Simulation summary

r²SCAN + spin-orbit coupling gives tetragonal Sr₃In₂O₅Br₂ (I4/mmm) a r2SCAN band gap with spin-orbit coupling of 2.47 eV. r²SCAN+rVV10 gives Fr2NaAlSb2 (Ibam) an aluminum electric field gradient (Vzz) of 0.10 ×10²¹ V/m², a ηQ(Al) of 0.31, a size of the Al NMR quadrupolar coupling CQ of 0.356 MHz, a highest pure quadrupole resonance frequency of aluminum of 0.105 MHz, an antimony electric field gradient (Vzz) of -13.6 ×10²¹ V/m² and a ηQ(Sb) of 0.35. r²SCAN+rVV10 gives monoclinic ordered Ba₀.₅Ca₀.₅Sb₂ (Pm) a solar absorptance αs (opaque) of 53 %, a visible light transmittance of a 10 nm film of 22 %, a width of the photon-energy range with hyperbolic dispersion of 0.00 eV and a mean imaginary dielectric constant ε₂ due to interband transitions at wavelengths of 800 to 2500 nm of 15. DFT (r2SCAN) gives monoclinic Pd₈SnAs₂ (C2/m) a dNN(Pd–As) of 2.42 Å and a dNN(Pd–Sn) of 2.66 Å. DFT (r2SCAN) gives tetragonal TiPt₉Zn₂ (P4/mmm) a plasma frequency ωp of 4.62 eV, an rms band velocity at the Fermi level of 3.96 ×10⁵ m/s, a resistivity–mean free path product (ρλ) of 9.90 ×10⁻¹⁶ Ω m², a minimum plasma frequency of 3.96 eV, a Drude plasma energy (maximum over directions) of 4.92 eV and a ρλ along the most favorable axis of 8.74 ×10⁻¹⁶ Ω m². r²SCAN+U predicts that monoclinic LiMnPaO₅ (C2/c) has a magnetic moment of 0.38 Bohr magnetons per atom. DFT (r2SCAN) predicts that CaCu2O2 (I41/amd) has an ab-plane effective electron mass of 0.24 m₀ and an electron effective mass along c of 0.39 m₀. r²SCAN+rVV10 predicts that monoclinic Nb₃I₇Br (Cm) has a convex hull distance ΔE_hull of 17 meV/atom, an atomization energy per atom of 3.61 eV/atom, a theoretical density of 5.97 g cm⁻³ and a SOC-corrected formation energy of -0.685 eV/atom. DFT (r2SCAN) gives monoclinic Pd₇Pt₃Cu₂ (P2/m) a V/N of 14.7 A^3/atom. r²SCAN+rVV10 predicts that monoclinic C₃H₅LiO₄ (P2₁/c) has an enthalpy of formation of -0.93 eV/atom. r²SCAN + spin-orbit coupling predicts that orthorhombic ordered GaAl₂O₅ (Pnnm) has a spin splitting of the valence band of 0.00 meV, a valence-band spin-splitting strength αv of 0.00 eV Å, a spin-splitting energy ΔE (CB) of 0.00 meV and a conduction-band spin-splitting coefficient α of 0.00 eV Å. r²SCAN+rVV10 predicts that monoclinic C₅H₈N₄O₄ (Cc) has a C46 of -4.1 GPa.